[r2SCAN ΔSCF on r2SCAN+rVV10 geometries] bare NiAl(110), C atom (bonded to 3 H and C; 4.0 Å above the adsorbate-free surface's top heavy atom) of intact adsorbed iPrOH, coverage 1.08 per nm² (remark: not checked against measurements): initial-state part of the C 1s shift (relative to C bonded to 3 H and C in gaseous iPrOH, after adding the adsorbate-free surface's work function) = 1.76 eV
[HISS] oxygen interstitial (O_i) in a-InGaZnO4 quenched at a rate of 3 K/ps, at a site where it rests at charge 0 as a peroxide ion, with O bonded to Ga at 1.89 Å, Zn at 2.01 Å, Ga at 2.27 Å, and O bonded to Ga at 1.96 Å, Zn at 2.26 Å, Fermi level at the conduction band minimum, against ½O2 (remark: a learned potential made the glass; not checked against measurements, and a related check on crystals missed; one site in one model): E^f (q = 0) = 1.23 eV, E^f (q = -2) = -1.84 eV
[r2SCAN+rVV10 on r2SCAN geometries] Si (No. 227), brittle cleavage parallel to the (211) crystallographic plane, a cut that shares one atomic plane's atoms between the two sides (remark: not checked against measurements; may depend on the slab's thickness; the slab may have begun to change phase, so it may depend on the thickness): relaxed work of separation W_sep in the 1×1 surface cell (both surfaces combined) = 3.60 J m⁻²
[harmonic transition-state theory on optB88-vdW//rev-vdW-DF2] reaction Rh(cyclo[CCH2CH2CHCHCH2CH2CH])(Cp)* → Rh(Cp)* + cyclo[CCH2CH2CHCHCH2CH2CH]* on Rh(211) (remark: the same calculation in rev-vdW-DF2 missed its lab check on barriers; the barrier may be far too high, as the path may not begin at the reactant's lowest pose; only an estimate, as no saddle converged): 200 °C forward rate constant, log10(k/s⁻¹) = -1.6, 300 °C forward rate constant, log10(k/s⁻¹) = 0.9, 400 °C forward rate constant, log10(k/s⁻¹) = 2.6, log10 of the site-normalized backward rate constant in s⁻¹ at unit coverages, 300 °C = -0.6
[r2SCAN+rVV10] hydroxylated (-111)-oriented monoclinic HfO2 surface with 2.3 × 10¹⁴ terminal and 2.3 × 10¹⁴ bridging OH per cm², band of the O-H stretch of hydrogen-bonded OH bonded to two Hf (2 modes per cell) at the reacting site before the step O-H* + HfBr4 → O-HfBr3* + HBr, 1.3 nm² cell (remark: such values missed their lab check in r2SCAN+rVV10; rough for a hydrogen-bonded group): anharmonic frequency (Morse estimate) = 2811 cm-1
[PBEsol + Landauer transport] B1/fcc heterointerface with TiN(001) ∥ Ir(111), listed from the bottom up, matched at 11:16 surface cells, strained by up to 1.8%, each crystal's close-packed rows turned from the last one's by 4° (remark: the same calculation in r2SCAN missed its lab check on sharp joins of pure metals; an idealized interface; a lower structure may exist): areal resistance = 2.79 fΩ m², mean electron reflectivity (incidence from the lower TiN) = 74.3 %, ⟨R⟩ for electrons impinging from the top Ir lead = 85.2 %, area-normalized Landauer conductance = 0.2863 ×10¹⁵ S/m²
[optB88-vdW//rev-vdW-DF2] reaction Mo(EtCp)2* → Mo(cyclo[C(CHCH3)CHCHCHCH])(EtCp)* + H* on Mo(110) (remark: the same calculation in rev-vdW-DF2 missed its lab check): energy barrier for the surface reaction from the adsorbed initial state = 0.59 eV
[ωB97M-V/C-PCM//B3LYP-D4] H3PO4-mediated splitting of the Zr–O bond in the Zr(OH)3-OSi(OH)3 cluster model of zirconium silicate in aqueous media, 3 further explicit waters, etchant at 1 mol/L, a path on which the metal first binds the new group (remark: this method missed its lab check; the metal has fewer neighbors than in many solids, so may react far more easily than its film; the metal may hold too few waters; ωB97M-V's barriers on metals are below measured ones; forms with a further bridge, which can be much lower, were left out): free energy of activation ΔG_act (25 °C, max. rise from reactants or any prior minimum) = 56.4 kJ mol⁻¹, common logarithm of the transition-state theory (TST) rate per bond per second in 1 molar etchant at 25 °C = 2.9
[harmonic transition-state theory on RPBE//rev-vdW-DF2] elementary step CH2CHCHCH2* + * → CH2CHCHCH* + H* on C54-TiSi2(111) with Si termination (remark: the surface itself rearranges): log10 of the site-normalized backward rate constant in s⁻¹ at unit coverages, 300 °C = 8.1
[PBEsol + Boltzmann transport with a constant mean free path] skutterudite LaOs4Sb12, r2SCAN structure (remark: not checked against measurements): three-axis average of the transverse orbital MR at a field-mean free path product of 100 T nm = 2.6 %, three-axis average of the transverse orbital MR at a field-mean free path product of 1000 T nm = 58 %, three-axis-averaged longitudinal orbital magnetoresistance at Bλ = 100 T·nm = 1.5 %, three-axis-averaged longitudinal orbital magnetoresistance at Bλ = 1000 T·nm = 26 %
[rev-vdW-DF2//r2SCAN+rVV10] α-cristobalite SiO2(101) with 4.9 single silanols per nm², reaction O-HfCl3* + MeNH2 → O-HfCl2(NHMe)* + HCl (co-reactant's ligand exchange; following O-H* + HfCl4 → O-HfCl3* + HCl; the grafted Hf is bonded to one O and one OH of the surface), 1.63 nm² cell (remark: not checked against measurements): adsorption energy of the reactant before it reacts (negative values mean binding) = -1.26 eV, energy of the separated products relative to the separated reactants = 0.81 eV, E(separated products, best site found) − E(separated reactants) = 0.72 eV, ΔE_rxn from the separated reactants to the adsorbed products, prior to desorption = 0.53 eV, desorption energy of the gaseous product = 0.28 eV
[rev-vdW-DF2] H2 adsorbed on Ru(10-15) with an O precoverage of 8.9 nm⁻², 1.35 nm² cell (remark: the search may have missed a lower arrangement of the layer): shortest H–Ru bond length between adsorbate and surface = 1.88 Å, H–H bond distance in the adsorbate = 0.82 Å
[a collision-limit estimate on ωB97M-V//PBE0-D3(BJ) with Lindemann falloff] the gas-phase reaction NH2CH2CH2NH2 → 2 CH2NH2 (remark: not checked against measurements): log k upper limit (base 10, k in s⁻¹) at 300 °C and 100 Pa N2 = -9.0
[RPBE at r2SCAN's lattice] 4H-SiC (P63mc), Ti on Si's site next to interstitial O, 4H polytype, charge -2, Cs symmetry, atom: the defect's O, with 3 Si and 1 Ti as neighbours: Einstein frequency along the stiffest axis (all other atoms fixed) = 658 cm-1
[HSE06 ΔSCF on r2SCAN+rVV10 geometries] gaseous trimethoxy(propyl)silane (Si(nPr)(OMe)3), C atom (bonded to 2 H and 2 C), isolated molecule: C 1s photoelectron peak position on a vacuum-referenced binding-energy scale calibrated with one experimental line = 290.60 eV, C 1s CLS relative to C coordinated to 4 H in an isolated CH4 molecule = -0.24 eV
[LAK on r2SCAN geometries] ZnO (P63mc) at a doping level of 2.6×10²¹ cm⁻³ (6.25% substitution of O by I), periodic array of neutral dopants, at the undoped r2SCAN lattice, no spin-orbit coupling (remark: the same calculation in HSE06 missed its lab check; the mass is rough, as the band is strongly mixed): electron optical mass = 0.601 m_0, bare plasma energy = 2.46 eV